Simulation summary

[PBE+SOC] TiHfCN (P3m1): D(E) averaged from about 0.2 eV below to about 0.2 eV above E_F = 0.402 states/eV per atom, mean Fermi speed = 3.990 10⁵ m/s
[DFT (LDA)] Co6TaTi (P4/mmm), under biaxial strain of +1.5% in the (100) plane: D(E) averaged from about 0.2 eV below to about 0.2 eV above E_F = 1.333 states/eV per atom, maximum atom-resolved spin moment = 0.021 μ_B
[DFT (LDA)] rock-salt ZnTe (Fm-3m): D(E) averaged from about 0.2 eV below to about 0.2 eV above E_F = 0.488 states/eV per atom, mean Fermi speed = 6.962 10⁵ m/s
[DFT-PBEsol] CoPt2MnB2 (Cm), cell parameters taken from MnFe2CoB2: D(E) averaged from about 0.2 eV below to about 0.2 eV above E_F = 0.774 states/eV per atom, spin polarization ratio near the Fermi energy = -29.19 %, maximum atom-resolved spin moment = 1.228 μ_B
[AM05] PdCu5Sn2 (Pm), -1% uniaxial strain along [100]: D(E) averaged from about 0.2 eV below to about 0.2 eV above E_F = 0.313 states/eV per atom
[DFT-PBE] PtSi (F-43m): D(E) averaged from about 0.2 eV below to about 0.2 eV above E_F = 0.407 states/eV per atom, mean Fermi speed = 9.558 10⁵ m/s
[rev-vdW-DF2] ordered Ga0.25Al0.75S (I-42m), P = 5 GPa: D(E) averaged from about 0.2 eV below to about 0.2 eV above E_F = 0.079 states/eV per atom
[DFT-PBEsol] cubic perovskite BaNbO3 (Pm-3m): D(E) averaged from about 0.2 eV below to about 0.2 eV above E_F = 0.245 states/eV per atom
[WC] VTi2HfSi4 (Pmm2), P = 8 GPa: D(E) averaged from about 0.2 eV below to about 0.2 eV above E_F = 0.545 states/eV per atom
[DFT-PBE] VScSi2 (Pmc21): D(E) averaged from about 0.2 eV below to about 0.2 eV above E_F = 0.374 states/eV per atom
[DFT (LDA)] PtNb2S2Se4 (P3m1): D(E) averaged from about 0.2 eV below to about 0.2 eV above E_F = 0.502 states/eV per atom
[revTPSS] Mg3Sb2As2P2 (Cmm2), +0.5% strain applied along the [010] axis: D(E) averaged from about 0.2 eV below to about 0.2 eV above E_F = 0.249 states/eV per atom